Simulation summary

InGaAlN$_3$ (#25) by TASK → conduction-band effective mass 0.21 m0
CdSnS$_3$ (#148) by r2SCAN+D3(BJ) → conduction-band effective mass 0.11 m0
ZnP$_2$ (#33) by DFT-r2SCAN → conduction-band effective mass 0.49 m0
In$_2$Ga$_3$P$_3$As$_2$ (#160) by DFT-HSE06 → conduction-band effective mass 0.08 m0
Sr2Au2SSeF2 (P4mm) by AM05 → conduction-band effective mass 0.20 m0
tetragonal RbK₃Na₄S₄ (I4mm, no. 107) by DFT-r2SCAN → conduction-band effective mass 0.31 m0
BaSrNF (#160) by DFT-PBEsol (remark: doubtful) → conduction-band effective mass 0.33 m0
FrNa3I4 (Cmmm) by DFT-PBEsol → conduction-band effective mass 0.29 m0
TiTeHI (#160) by DFT (LDA) → conduction-band effective mass 0.68 m0
Ca$_2$MnO$_3$ (#164) by r2SCAN+rVV10 → conduction-band effective mass 0.66 m0
Cd$_2$Be$_3$S$_3$Se$_2$ (#160) by DFT-r2SCAN → conduction-band effective mass 0.24 m0
In$_4$AlP$_5$ (#119) by DFT-r2SCAN → conduction-band effective mass 0.12 m0
GaAl$_5$N$_5$As (#146) by DFT-PBEsol → conduction-band effective mass 0.22 m0
MgCd$_4$SSe$_4$ (#160) by DFT-r2SCAN → conduction-band effective mass 0.13 m0
BaSO$_4$ (#63) by DFT-r2SCAN → conduction-band effective mass 0.51 m0
NaSbF$_6$ (#148), on the lattice of NaBiF6 by DFT (LDA) → conduction-band effective mass 0.88 m0
MgZn2S2Se (P3m1) by DFT-PBEsol → conduction-band effective mass 0.16 m0
HfPt3S8 (P-3m1) by HSE06+D3(BJ) → conduction-band effective mass 0.55 m0
CsK$_2$InCl$_6$ (#148) by DFT-PBEsol → conduction-band effective mass 0.70 m0
RbCsGaF5 (Pmmm) by PBEsol+D3 → conduction-band effective mass 0.58 m0
CaHgZnS$_3$ (#156) by GLLB-SC → conduction-band effective mass 0.18 m0
AlGaTe$_5$ (#82) by PBEsol+D3(BJ) (remark: doubtful) → conduction-band effective mass 0.42 m0
KSbTe$_2$ (#166) by MVS → conduction-band effective mass 0.22 m0
BeCdZn$_2$S$_4$ (#38) by vdW-DF2 → conduction-band effective mass 0.18 m0